Calculated properties

GGA-PBEsol predicts that zirconium tin carbide (ZrSn2C3) (space group Imm2) has a vt (polycrystal) of 2.848 km s⁻¹ and an elastic-constant Debye temperature TD of 376.7 K.
MACE-MPA-0 (machine-learned potential) predicts that scandium nickel boride (ScNi2B2) (space group C2/c) has a K0 of 159 GPa.
r²SCAN predicts that TaWCo4 (space group Cmmm) (remark: doubtful: it relaxed to a cell whose proportions differ from the given one's by over 8%) has a polycrystalline P-wave velocity of 4.999 km s⁻¹, a vt (polycrystal) of 2.450 km s⁻¹ and an elastic-constant Debye temperature TD of 349.2 K.
GGA-PBEsol predicts that intermetallic WFe2Ni (space group P4/mmm) (external pressure of 2.5 GPa) (remark: without LO-TO splitting) has a highest optical phonon frequency at Γ of 274 cm⁻¹.
r²SCAN predicts that intermetallic NiSn (space group P63/mmc) ([0001] axis strained uniaxially by -0.75%) has a calculated VBM–CBM gap of 0.00 eV.
GGA-PBEsol predicts that yttrium lutetium bismuth oxide (YLuBiO2) (space group I4mm) has a D(E) averaged from about 0.2 eV below to about 0.2 eV above EF of 0.116 states/eV per atom, a modulus of rigidity (Hill average) of 38.77 GPa, a polycrystalline Young's modulus (Hill) of 99.68 GPa, a stiffness matrix element C11 of 155.6 GPa, a stiffness matrix element C12 of 67.38 GPa and a stiffness matrix element C13 of 36.48 GPa.
r²SCAN predicts that ordered Cd0.4Zn0.6S0.2Se0.8 (space group R3m) has a ΔEf of -0.81 eV per atom.
As measured, unstrained TiO2 (tetragonal) has a static permittivity of 100 (at 1 MHz). GGA-PBEsol gives baddeleyite TiO2 ([100]–[010] shear strain: +4.5%) a low-frequency dielectric constant of 27.6.
GGA-PBEsol gives intermetallic MnNi5 (space group P-6m2) an atomic volume of 10.4 A^3/atom.
In experiments on BaSnO3 (perovskite type, Pm-3m), the density is 7.232 g/cm³ (X-ray cell volume). r²SCAN predicts that BaSnO3 (space group R-3) has a lattice parameter a of 5.690 Å, a unit-cell edge length c of 17.31 Å, a density of 6.241 g/cm^3, an average nearest-neighbor distance ⟨dNN⟩ of 2.175 Å and a mean nearest-neighbour (NN) distance of tin for a coordination number of 6 of 2.098 Å.
r²SCAN predicts that Mg4GeSn (space group R-3m) has a lattice parameter a of 4.640 Å, a unit-cell edge length c of 22.69 Å, a density of 3.398 g/cm^3 and an average nearest-neighbor distance ⟨dNN⟩ of 2.796 Å.
SevenNet-l3i5 (machine-learned potential) gives Sr4PbTeSe4 (space group I4/m) an elastic-constant Debye temperature TD of 199.2 K.